r²SCAN+rVV10 predicts that a C atom (bonded to 2 H, O and C; one of 4 alike) of intact adsorbed Ti(OEt)4 on low-cristobalite SiO2 (101) facet terminated by single silanols at 4.9/nm² (coverage 0.61 per nm²) has a d_min(C–H) of 1.09 Å, a longest C–H bond of 1.10 Å, a bond distance R(C–O) of 1.43 Å, a length of the C–C bond of 1.51 Å and a z − z(top heavy atom of the adsorbate-free surface) of 1.0 Å.
r²SCAN+rVV10 gives a C atom (in C4H12N2Si; bonded to 3 H and N; C-N 1.46 Å; one of 2 alike) of reacted SiH2(NMe2)2 (split into C4H12N2Si (on O and Ru) and 2 × H (on Ru)) on Ru(0001), with a quarter layer of O in hcp hollows (2×2) (coverage 0.99 per nm²) (remark: other products may be lower) a d_min(C–H) of 1.09 Å, a longest C–H bond of 1.10 Å and a z − z(top heavy atom of the adsorbate-free surface) of 3.1 Å.